When the reaction ZnEt2 → ZnEt* + Et* (dissociative adsorption) on bare AlN(10-10) (0.93 nm² cell) is calculated with HSE06-D3(BJ)//r²SCAN+rVV10 (remark: not checked against measurements), the reaction energy with the separated reactants as the zero of energy, to the product is -3.05 eV.
When Zr–CH₃CH(CH₂)CH₃ bond cleavage in Zr(CH₃CH(CH₂)CH₃)I3* to ZrI₃* + CH₃CH(CH₂)CH₃* on the Al-terminated (110) surface of D023-ZrAl₃ is calculated with r²SCAN+rVV10//rev-vdW-DF2 (remark: this method puts whole depositions too far uphill), the energy change of the surface reaction, each species adsorbed on its own is 0.23 eV.
We ran RPBE//r²SCAN+rVV10 on the etch step (*N)2(*NH)Si(NH2) + HF(g) + NH3(g) → (*N)(*NH)SiF(NH2) + *NH + NH3(g) (HF breaking the Si-N back bond (to *N), with NH3 as the proton's relay) on NH₂/NH-terminated a-Si₃N₄ (4.3 NH₂ nm⁻², 4.3 NH nm⁻²) (initial d(Si-N) = 1.71, 1.71, 1.81, 1.85 Å at the reacting Si, 1.81 Å bond broken, cell area 1.16 nm²) (remark: not checked against measurements; its edge-sharing tetrahedra may be unusually reactive; one patch of a glass that a learned potential made; one site of one small amorphous model; the surface is metastable, as it has a lower form) and found that its reaction energy from separated reactants to separated products is 0.71 eV and its reaction energy ΔE_r (free reactants to adsorbed products, desorption excluded) is 0.54 eV.
When the reaction Si-N + HBr → Si-Br + H-N of one molecule with one Si-N bond in amorphous SiBCN with 8 at.% H (Si₂₈B₂₄N₅₄C₈H₁₀ model) (at one Si–N bond (1.78 Å) chosen for its low-lying transition state, where the attacked Si has 3 N and 1 C neighbors and the leaving N has 3 Si, at 107° and 119° to the bond) is calculated with rev-vdW-DF2 on r²SCAN+rVV10 geometries (remark: the same calculation in r2SCAN+rVV10 missed its lab check on reaction energies; the glass is a bond-switching model; other bonds change too; this glass's gap and easiest reactions may be those of defects; the molecule splits at another bond first; the attacked bond doesn't fully break), the net reaction energy E_rxn (reference: molecule in vacuum and empty glass matrix, negative values favorable) is -0.74 eV.
When the reaction Se-Se + HCl → Se-Cl + H-Se of one molecule with one Se-Se bond in amorphous phase of GeSe₂ (lowest of all such bonds tested) is calculated with r²SCAN on r²SCAN+rVV10 geometries (remark: the same calculation in r2SCAN+rVV10 missed its lab check on reaction energies; a learned potential made the glass; the attacked bond doesn't fully break), the net reaction energy E_rxn (reference: molecule in vacuum and empty glass matrix, negative values favorable) is 0.41 eV.
We ran rev-vdW-DF2//r²SCAN+rVV10 on the etch step (*Si)2(*SiI)SiI + I(g) → Si-I-Si, with the radical bridging the two atoms whose bond has parted (I• breaking the Si-Si back bond) on dimer-reconstructed Si(100)-(2×1) surface with each dimer atom capped by one I (simulation cell with a 1.18 nm² cross-section parallel to the surface) (remark: not checked against measurements; includes the strain of a crowded layer; other bonds change too; without the halogen atom's spin-orbit coupling) and found that its reaction energy with the separated reactants as the zero of energy is 0.68 eV.
When CH₃C(O)CHC(CH₂)O* + O* → CH₂C(O)CHC(CH₂)O* + OH* on Ir(100) is calculated with r²SCAN+rVV10//rev-vdW-DF2 (remark: not checked against measurements), the energy change of the surface reaction, each species adsorbed on its own is -0.64 eV.
We ran rev-vdW-DF2//r²SCAN+rVV10 on the etch step (*Ge)(*GeH)2GeH + Br2(g) → (*GeH)2GeHBr + *GeBr (Br2 breaking the Ge-Ge back bond) on Ge(110), with one H on each top Ge atom (1.36 nm² cell) (remark: not checked against measurements) and found that its product energy minus the sum of the isolated reactant energies is -1.57 eV.
We ran rev-vdW-DF2//r²SCAN+rVV10 on the etch step (*C)3CH + NF2(g) → (*C)3C• + NHF2(g) (NF2• taking H) on diamond(111) surface with a full monolayer of H, one per top C atom (computational cell spanning 0.88 nm² in the surface plane) (remark: not checked against measurements) and found that its reaction energy from separated reactants to separated products is 1.12 eV, its reaction energy ΔE_r (free reactants to adsorbed products, desorption excluded) is 0.66 eV and its E_des of the gaseous product is 0.46 eV.
We ran rev-vdW-DF2//r²SCAN+rVV10 on the reaction O-H* + O-WCl4* → (O)2WCl3* + HCl (later ligand exchange; following O-H* + WCl5 → O-WCl4* + HCl; the grafted W is bonded to one O of the surface) on hydroxylated α-Al2O3(0001), with 15.3 bridging OH per nm² (1.37 nm² cell) (remark: not checked against measurements) and found that its energy of reaction to the separated products, best of the sites examined is 0.15 eV.
When the reaction Al(C₂H₅)₃Cl* + NiCl* → Al(C₂H₅)₂Cl* + Ni(C₂H₅)Cl* on the Al-terminated Ni₂Al₃(101̄1) surface is calculated with optB88-vdW//rev-vdW-DF2 (remark: this method puts whole depositions too far uphill), the energy change of the surface reaction, each species adsorbed on its own is -0.35 eV.
When the reaction TiCl3* → TiCl2* + Cl* (further dissociation; following TiCl4 → TiCl3* + Cl*; the grafted Ti is bonded to two O of the surface) on bare monoclinic HfO2(-111) (1.31 nm² cell) is calculated with HSE06-D3(BJ)//r²SCAN+rVV10 (remark: not checked against measurements), the ΔE_rxn is -0.13 eV.